First-principles data

* P21/c HfO₂ with 3.12% of the cations replaced by Mg, charge-balanced by O vacancies at 1.56% site concentration, on a (111) polar-phase template at +1% epitaxial strain, in its own energetically favored orientation, one Hf₃₁MgO₆₃ quasirandom configuration: HSE06 on r2SCAN+rVV10 geometries (remark: not checked against measurements) offset of the highest occupied level from that of the polar Pca2_1 film, aligned at the anions -0.14 eV, conduction band edge relative to that of the polar Pca21 film, with levels aligned at the anions -0.04 eV
* α-cristobalite SiO₂(101) with a single-silanol density of 4.9 nm⁻², reaction O-InMe2* + H → O-InMe(CH2)* + H2 (hydrogen abstraction by a radical; following O-H* + InMe3 → O-InMe2* + CH4; the grafted In is bonded to one O and one OH of the surface), 1.63 nm² supercell: HSE06-D3(BJ)//r2SCAN+rVV10 (remark: not checked against measurements) reaction energy from separated reactants to separated products 0.08 eV, ΔE (separated reactants → adsorbed products, before desorption) -0.01 eV, energy cost of releasing the product molecule from the surface into the gas phase 0.09 eV
* monoclinic HfO2 (P21/c), F on O's site next to a vacancy of Hf, charge -3, on the O site with 3 Hf at 2.04 to 2.14 Å, atom: O with 2 Hf at 1.92 to 1.98 Å, 2.2 Å from the defect: r2SCAN ΔSCF (remark: such values missed their lab check) O 1s binding energy shift with respect to the corresponding site in the pristine bulk -1.56 eV, O 1s core-level binding energy shift relative to the average over O sites in the perfect crystal -1.80 eV, initial-state contribution to the O 1s core-level shift relative to the same site in the perfect crystal -1.44 eV, ΔE_B(O 1s) due to final-state effects (vs. the same site in the pristine host) -0.12 eV
* SiO₂ on the basal planes of 4H-SiC, Si atom (bonded to 3 O at 1.61 to 1.64 Å and 1 C at 1.90 Å; 2.4 Å from the defect's centre; 1.2 Å into the amorphous SiO2 from the interface at the C face (000-1) of 4H-SiC) at interstitial C (charge -1; spin moment 1 μB; 1.8 Å into the amorphous SiO2 from the interface at the C face (000-1) of 4H-SiC) in a stack: PBEsol ΔSCF on HSE06 geometries (remark: atoms' shifts narrowly missed their lab check; one small model of the interface; the frozen core made Si's shifts 12% too large in test molecules; includes this model's interface dipole) initial-state Si 2p CLS vs. the mean line of the defect-free 4H-SiC interior -0.16 eV, final-state contribution to the Si 2p core-level shift relative to the mean line inside defect-free 4H-SiC 0.81 eV
* Ga vacancy near the interface of Al2O3 on GaN(0001), 6.1 Å into the GaN from interface 1, the Ga face, (0001), of GaN against Al2O3, at a site bonded to 4 N, Fermi level at the VBM of GaN, against α-Ga: HSE06 (remark: one site in one model; a broken-symmetry spin state; a hybrid's energy for a metal is a doubtful reference; not checked against measurements) E_f (q = +1) 7.15 eV
* H_i near the interfaces of HfO₂ with a SiO₂ interlayer on Si(001), SiO₂/Si(001) interface 1 (upper Si face), 1.6 Å into the a-SiO₂, bound to 1 Si in the +1 charge state and 1 Si in the -1 state: TASK (remark: one site in one model; shallow levels aren't counted; probably a metastable form) equilibrium trap charge state with E_F at E_v of Si 1 e, thermodynamically stable charge state for E_F at the Si CBM -1 e
* HfO₂ (Pbcn, SG 60) with tellurium at 6.25% of cation sites, zero pressure, one Hf₃₀Te₂O₆₄ SQS: LDA (remark: not checked against measurements) pseudocubic short-axis length 4.905 Å, b_pc (a_pc ≤ b_pc ≤ c_pc) 5.164 Å, length of the longest pseudocubic cell edge 5.645 Å
* 4H-carborundum (#186), point defect S_C, 4H structure, charge state 0, at the carbon site coordinated by 4 silicon atoms at 1.88 to 1.90 Å: r²SCAN (remark: such values missed their lab check) C 1s binding-energy shift from the defect-free crystal in the initial-state approximation (average of 3 atoms 3.1 Å from the defect center, 3rd highest shift of 3 distinct groups at that distance) -0.10 eV, initial-state C 1s core-level binding-energy shift relative to the perfect crystal, averaged over 4 atoms 3.1 Å from the defect center (2nd highest value among 3 site types at that distance) 0.25 eV, initial-state C 1s BE shift vs. pristine bulk (one atom at 3.1 Å from the defect center, highest-valued of 3 distinct environments there) 0.29 eV, initial-state C 1s core-level binding-energy shift relative to the perfect crystal, averaged over 4 atoms 3.2 Å from the defect center 0.32 eV
* W(110) with a terrace Cl coverage of 0.9 nm⁻², etch step *WOCl2 + *Cl → WOCl3(g) (the W is an adatom, and takes Cl from the terrace), 1.13 nm² surface cell: rev-vdW-DF2//r2SCAN+rVV10 (remark: not checked against measurements) ΔE_rxn (to adsorbed products) 0.95 eV, reaction energy to the adsorbed product in its lowest form found 0.67 eV
* amorphous WO₃ with an OH density of 4.1 nm⁻², as a model of native W oxide, reaction C2H5O* + H* → EtOH at a full inhibitor layer of ethanol (bound by EtOH + OH* → C2H5O* + H2O; 3.4 per nm²), 1.46 nm² supercell: transition-state theory on optB88-vdW//r2SCAN+rVV10 (remark: r2SCAN+rVV10 missed its lab check on layers' densities and losses; may be too low, as electrons probably enter the slab's coarsely sampled conduction band; one patch of a glass that a learned potential made) activation energy of the forward reaction from the local Arrhenius slope at 250 °C 0.14 eV, 250 °C rate constant in the forward direction, as log10(k/s⁻¹) 11.6, Arrhenius desorption energy E_des of the gaseous product, T = 250 °C 1.90 eV, decadic logarithm of the rate constant for release of the gaseous product from the surface in s⁻¹ at 250 °C 0.2
* gas-phase dissociation CuCp(PH3) → Cu(PH3) + Cp: r2SCAN-D4//ωB97X-D3(BJ) (remark: not checked against measurements) BDE(0 K) 3.63 eV
* Cl-terminated Si(111) (one Cl per surface Si atom), recoil ejection of SiCl from the surface, kick 25° from the outward normal at a random open azimuth to the group SiCl as a whole, which has 3 Si-Si bonds to the surface and whose Si lies 2.06 Å below the highest atom, 1.15 nm² cell at 0 K, one trajectory after a recoil of 9.819 eV: r2SCAN molecular dynamics local moment μ(SiCl) (within atomic spheres, t = 11.27 fs) 0.00 μB, local moment μ(SiCl) (within atomic spheres, t = 21.69 fs) 0.00 μB, local moment μ(SiCl) (within atomic spheres, t = 37.35 fs) 0.00 μB, local moment μ(SiCl) (within atomic spheres, t = 54.16 fs) 0.00 μB, local moment μ(SiCl) (within atomic spheres, t = 71.31 fs) 0.00 μB, local moment μ(SiCl) (within atomic spheres, t = 92.53 fs) 0.00 μB
* the reaction CH3NCH2* → CH3NCH* + H* on Al-terminated γ-TiAl(110): r2SCAN+rVV10//rev-vdW-DF2 (remark: the same calculation in rev-vdW-DF2 missed its lab check; the slab's lower magnetic state isn't used) activation barrier relative to the adsorbed reactant 0.41 eV, transition-state energy referenced to the vapor-phase reactant -1.24 eV
* surface reaction CHNH_ads → CH_ads + NH_ads over Co(0001): optB88-vdW//rev-vdW-DF2 (remark: not checked against measurements) ΔE of reaction with adsorbates at infinite separation -0.49 eV
* Y-substituted wurtzite AlN (41.7% cation-site substitution), cell relaxed to zero stress, single Al₂₈Y₂₀N₄₈ SQS, lowest-energy polarization inversion path found with no imposed uniformity, 48 f.u.: PBEsol (remark: not checked against measurements) activation barrier for ferroelectric switching 32.5 meV per formula unit
* zinc-blende GeSi (F-43m), Ni on Si's site: r2SCAN with HSE06 band edges (remark: a further charge may be stable; this method missed its lab check) q_max (stable charge states) 0.00 e
* amorphous Ga-Zn mixed oxide with a molar Ga-to-Zn ratio of 5:1, Ga atom (bonded to 5 O; 3.91 Å from the defect) at an O vacancy (charge +2; the missing O was bonded to 1 Ga and 2 Zn; nearest metals Ga at 2.3 Å, Zn at 2.9 Å, Ga at 2.9 Å, Zn at 2.9 Å and Ga at 3.3 Å): HSE06 on r2SCAN geometries (remark: such values missed their lab check; a learned potential made the glass) ⁷¹Ga QCC (C_Q) 17.3 MHz
* amorphous phase of InGaZnO₄ (270 K/ps quench), O atom (bonded to 1 In, 1 Ga and 1 Zn; 3.53 Å from the defect) at an O vacancy holding two H (charge +2; as one H on metal and a hydroxyl; the missing O was bonded to 3 Zn; nearest metals Zn at 1.8 Å, Zn at 2.2 Å, Zn at 2.5 Å, Zn at 3.2 Å and In at 3.7 Å): HSE06 on r2SCAN geometries (remark: such values missed their lab check; a learned potential made the glass) C_Q (e²qQ/h) of ¹⁷O 4.22 MHz
* surface-bound NH₃ on the (111) facet of nickel, surface cell area 0.85 nm²: harmonic free energies on RPBE//rev-vdW-DF2 (remark: not checked against measurements; rough, and ignores reactions) θ_eq at 200 °C and 10 Pa NH₃ 0.0 per nm², θ_eq at 300 °C and 10 Pa NH₃ 0.0 per nm², θ_eq at 400 °C and 10 Pa NH₃ 0.0 per nm²
* gas-phase dissociative ionization e⁻ + SnMe(OH)3 → SnMe(OH)2 + OH⁺ + 2 e⁻: PBE0-D3(BJ)//ωB97X-D3(BJ) (remark: not checked against measurements) thermochemical onset at 0 K 16.72 eV
* NO_Te defect in free-standing single-layer 2H-MoTe₂: r2SCAN+rVV10 (remark: not checked against measurements) formation energy when neutral (from N2 gas, O2 gas and solid Te) 0.12 eV
* monoclinic (P21/c) Hf0.5Zr0.5O2 with La on 6.25% of the cation sites and compensating vacancies on 1.56% of the O sites, clamped to the polar phase's (111) plane at 0% biaxial strain, in its own lowest orientation, one quasi-random Hf15Zr15La2O63 cell: LDA (remark: not checked against measurements; the monoclinic phase is strongly distorted) pseudocubic short-axis length 4.903 Å, b_pc (a_pc ≤ b_pc ≤ c_pc) 5.035 Å, length of the longest pseudocubic cell edge 5.255 Å
* polar orthorhombic (Pca21) ZrO2 with Sr on 3.12% of the cation sites and compensating vacancies on 1.56% of the O sites, (111) film at +1% biaxial strain, one quasi-random Zr31SrO63 cell: r2SCAN+rVV10 (remark: not checked against measurements) ε_r^S (static, mean) 26.2, static relative permittivity ε_r along the film normal at constant strain 26.0, direction-averaged optical permittivity 4.99, ε_11^S (static, a = long axis) 22.2, static dielectric constant along b at fixed strain 27.6, ε_c at fixed strain (static, polar axis) 28.9
* bare Ru(0001) surface, reaction SiH3* → SiH2* + H* (further dissociation; following SiH4 → SiH3* + H*; the grafted Si is bonded to three Ru of the surface), 1.01 nm² surface cell: RPBE//r2SCAN+rVV10 (remark: not checked against measurements; other bonds change too; the initial surface has a lower form) ΔE_rxn -0.22 eV
* gas-phase dissociative ionization e⁻ + Hf(OMe)2 → Hf(OMe) + OCH3⁺ (rearranged) + 2 e⁻: CCSD(T)//ωB97X-D3(BJ) (remark: not checked against measurements) thermochemical onset at 0 K 12.41 eV
* gaseous GeCl3(Me-amd)⁺, doublet, cation of: trichloro(N,N'-dimethylacetamidinato)germane: ωB97X-D3(BJ) Hirshfeld charge on Ge 0.48 e, Hirshfeld atomic charge of each Cl -0.06 e, Hirshfeld charge on the N,N'-dimethylacetamidinato ligand 0.70 e, Hirshfeld ρ_s(Ge) 0.02, Hirshfeld spin density on each chlorine atom 0.00, Hirshfeld spin population on the N,N'-dimethylacetamidinato ligand 0.98
* (2,4-dimethylpentadienyl)(ethylcyclopentadienyl)ruthenium adsorbed on TiN(111), with a full layer of O in the places of the next N, and H on one O in three, molecular adsorption, coverage 1.08 nm⁻²: rev-vdW-DF2 (remark: not checked against measurements; an idealized termination) energy of adsorption, negative when adsorption is favorable -1.13 eV
* reaction Ti(CH3)2Cp2(g) + 2 SiH3N(CH3)2(g) → TiSi2(s) + 2 CH3NCH2(g) + 6 C2H4(g): CCSD(T) with measured sublimation enthalpies and rev-vdW-DF2's formation energy of the solid enthalpy change of the reaction at 298 K 3.23 eV
* pristine Mo(110), Cl atom (in Cl3Mo; bonded to Mo, and to Mo of the surface) of the adsorbed product of the step MoCl4* → MoCl3* + Cl* (earlier: MoCl5 dissociates at its bond to Cl), 0.89 nm⁻² coverage: RPBE ΔSCF on r2SCAN+rVV10 geometries (remark: not checked against measurements; the product may have lower forms) Cl 2p3/2 XPS chemical shift referenced to Cl bonded to H in the free HCl molecule after addition of the adsorbate-free surface's work function -4.29 eV
* two-atom system of uncharged O and Ar in free space, lowest state found, referenced to the free atoms: scalar-relativistic MP2 (remark: not checked against measurements) energy relative to the separated atoms at R = 1.4 Å 3.064 eV, energy relative to the separated atoms at R = 1.5 Å 2.274 eV, energy relative to the separated atoms at R = 1.6 Å 1.962 eV, energy relative to the separated atoms at R = 1.8 Å 1.991 eV, energy relative to the separated atoms at R = 2 Å 1.117 eV, energy relative to the separated atoms at R = 2.2 Å 0.523 eV
* the gas-phase dissociative ionization e⁻ + CuCp(PH3) → CuCp⁺ + PH3 + 2 e⁻: r2SCAN-D4//ωB97X-D3(BJ) (remark: not checked against measurements) thermochemical onset at 0 K 9.52 eV
* the gas-phase ion-pair formation e⁻ + LuF → Lu⁺ + F⁻ + e⁻: r2SCAN-D4//ωB97X-D3(BJ) (remark: not checked against measurements) thermochemical onset at 0 K 9.81 eV